crystal & symmetry & case & functional & remark & result \\
\hline
MgNiCo$_{3}$O$_{8}$ & R$\bar{3}$m, No. 166 & at 300 kelvin & r2SCAN+U & - & lattice thermal conductivity within one 100 nm grain (a) 15 W/(m K); lattice thermal conductivity within one 100 nm grain (b) 15 W/(m K); lattice thermal conductivity within one 100 nm grain (c) 5.3 W/(m K) \\
NbNiAs & Pnma, No. 62 & - & DFT-r2SCAN & - & volume 14.1 Å³ per atom \\
Sr$_{2}$NiIrO$_{6}$ & P1, No. 1 & - & r2SCAN+U & without LO-TO splitting & top optical phonon 758 cm⁻¹ \\
Ca3Mo2Si3O12 & Ia-3d & - & PBEsol+U & - & strongest infrared line 809 cm-1; strongest infrared line's intensity 5337 km/mol; total infrared intensity 15757 km/mol; highest polar longitudinal frequency 960 cm-1 \\
Sr-åkermanite (Sr$_{2}$MgSi$_{2}$O$_{7}$) & P$\bar{4}$2$_{1}$m, No. 113 & conduction electrons & HSE06 + SOC & - & Seebeck coefficient at 600 K (doping 1e+18 per cm³) -481 μV/K; Seebeck coefficient at 600 K (doping 1e+19 per cm³) -286 μV/K; Seebeck coefficient at 600 K (doping 1e+20 per cm³) -116 μV/K \\
Y$_{2}$Zr$_{2}$O$_{7}$ & C2/m, No. 12 & - & DFT-r2SCAN & - & mean phonon frequency (Y) 191 cm-1; mean phonon frequency (Zr) 248 cm-1; mean phonon frequency (O) 403 cm-1 \\
NiMnCr$_{2}$O$_{6}$ & R3, No. 146 & - & r2SCAN+U and HSE06 & - & highest polar longitudinal frequency 703 cm-1 \\
MnS$_{6}$F$_{2}$ & C2/m, No. 12 & - & r2SCAN+rVV10 & - & net moment 0.00 μB per atom \\
Ca$_{3}$(BO$_{3}$)As & P6$_{3}$/mmc, No. 194 & at 600 kelvin & DFT-r2SCAN & - & cubic forces at classical thermal displacements percent of harmonic 20; four phonon percent of heat carrying phonons scattering 18; tunnelling percent of conductivity 23 \\
CaSnTeO6 & P312 & at 300 K & DFT-r2SCAN & - & lattice thermal conductivity within one 100 nm grain (a) 7.9 W/(m K); lattice thermal conductivity within one 100 nm grain (b) 7.9 W/(m K); lattice thermal conductivity within one 100 nm grain (c) 3.4 W/(m K) \\
Sr$_{2}$CdAs$_{2}$ & Cmc2$_{1}$, No. 36 & at 300 kelvin & r2SCAN+rVV10 & - & frequency below which heat is carried (50%) 36 cm-1; frequency below which heat is carried (90%) 111 cm-1 \\
CrUO$_{4}$ & Pbcn, No. 60 & - & r2SCAN+U and HSE06 & - & electronic permittivity 5.13; ionic permittivity 10.7; refractive index 2.26; birefringence 0.093; reflectance below the gap 0.150; electronic polarisability 10.2 Å³ per formula unit \\